Calculated properties

one-shot HSE06 on r2SCAN+rVV10 orbitals and geometries gives an unsupported (110) nanosheet comprising 8 cationic layers of m-Hf0.5Zr0.5O2 (P21/c) (alternating planes of hafnium and zirconium, uptake of 2 H2O per 38 Å² cell on each face) (remark: not checked against measurements; sensitive to the arrangement of H; the k-mesh can miss a band edge) an electron affinity (EA) based on the bulk conduction band edge, averaged over the top and bottom surfaces of 1.03 eV.
one-shot HSE06 on r2SCAN+rVV10 orbitals and geometries predicts that a vacuum-separated ZrO2 (111) slab containing 5 cation planes and constructed from the non-centrosymmetric orthorhombic structure (space group Pca2_1) (c-axis polarization, per 46 Å² cell: 1 extra NH2⁻ on the positive side, 1 extra H⁺ on the negative side) (remark: not checked against measurements; sensitive to the arrangement of H; the k-mesh can miss a band edge) has a bulk-referenced electron affinity (positive polarization face) of 1.67 eV and a bulk-referenced electron affinity (negative polarization face) of 1.61 eV.
r2SCAN+rVV10 predicts that a free-standing (-101) film of 8 cation layers cut from monoclinic (P21/c) HfO2 (at -3% biaxial strain, bare) (remark: not checked against measurements; the k-mesh can miss a band edge) has an electron affinity (EA) based on the bulk conduction band edge, averaged over the top and bottom surfaces of 2.41 eV.